Computed values

| Compound | Case | Theory | Remark | ¹⁷O quadrupole coupling constant (C_Q) [MHz] |
|---|---|---|---|---|
| amorphous InGaZnO4 generated with a cooling rate of 3 K/ps | O atom (bonded to 2 In and 1 Zn at 2.00 to 2.20 Å), defect-free, quenched sample 4 | LAK on r2SCAN geometries | such values missed their lab check; a learned potential made the glass | 5.62 |